- trigonal MgBr₂ (0001)/orthorhombic DyCl₃ (021): r2SCAN+rVV10 work of separation W_sep 0.113 J/m^2, closest atomic contact across the interface 3.62 Å, interface dipole potential 0.0137 eV
- cubic HfN (100)/cubic Co (110), coincidence cell 3: r2SCAN+rVV10 work of separation W_sep 2.87 J/m^2, closest atomic contact across the interface 2.06 Å, contact potential Vc -2.42 eV
- I41/a CaWO4(001) on I41/a SrWO4(001): r2SCAN+rVV10 work of separation W_sep 1.47 J/m^2, closest atomic contact across the interface 2.42 Å, interface dipole potential 0.481 eV
- Fm-3m Ar(110) on P42/m PdS(101): r2SCAN+rVV10 work of separation W_sep 0.159 J/m^2, closest atomic contact across the interface 2.91 Å, interface dipole potential -0.539 eV
- orthorhombic BaNb₂O₆ (010)/TiO₂ (101) [I4₁/amd]: r2SCAN+rVV10 work of separation W_sep 0.890 J/m^2, closest atomic contact across the interface 1.92 Å, interface dipole potential -1.00 eV
- I4/mcm Ba3TiS5(001) on Pm-3m SrTiO3(100): r2SCAN+rVV10 work of separation W_sep 1.11 J/m^2, closest atomic contact across the interface 2.25 Å, interface dipole potential -1.41 eV
- Fm-3m Na2S(110) on I41/a SrAu2O4(112): r2SCAN+rVV10 work of separation W_sep 1.54 J/m^2, closest atomic contact across the interface 2.19 Å, interface dipole potential -1.59 eV
- orthorhombic ZrSi₂ (001)/monoclinic Nb₂O₅ (100): r2SCAN+rVV10 (remark: this method failed a lab check: work of separation) work of separation W_sep 1.32 J/m^2
- cubic BeTe (100)/orthorhombic GeF₂ (100): r2SCAN+rVV10 work of separation W_sep 0.857 J/m^2, closest atomic contact across the interface 1.50 Å, interface dipole potential 1.25 eV
- Fm-3m LiCl(100) on P63mc MgTe(11-20): r2SCAN+rVV10 work of separation W_sep 0.181 J/m^2, closest atomic contact across the interface 2.47 Å, interface dipole potential -1.73 eV
- cubic LiCl (100)/orthorhombic Si₂CN₄ (100): r2SCAN+rVV10 work of separation W_sep 0.430 J/m^2, closest atomic contact across the interface 1.94 Å, interface dipole potential -1.14 eV
- rhombohedral TeO₃ (0001)/hexagonal WS₂ (0001): r2SCAN+rVV10 work of separation W_sep 0.693 J/m^2, closest atomic contact across the interface 1.49 Å, interface dipole potential 1.48 eV
- hexagonal TaSi₂ (10-10)/orthorhombic InOF (011): r2SCAN+rVV10 (remark: this method failed a lab check: work of separation) work of separation W_sep 2.00 J/m^2
- orthorhombic SrHfO₃ (001)/orthorhombic Sr₂Nb₂O₇ (010): r2SCAN+rVV10 work of separation W_sep 1.13 J/m^2, closest atomic contact across the interface 2.42 Å, interface dipole potential -0.0539 eV
- I-43d Bi4Si3O12(100) on 4H SiC(11-20): r2SCAN+rVV10 work of separation W_sep 1.40 J/m^2, closest atomic contact across the interface 1.65 Å, interface dipole potential -0.939 eV
- cubic CaF₂ (111)/orthorhombic Cu₂MgSiSe₄ (010): r2SCAN+rVV10 work of separation W_sep 0.357 J/m^2, closest atomic contact across the interface 2.27 Å, interface dipole potential -0.506 eV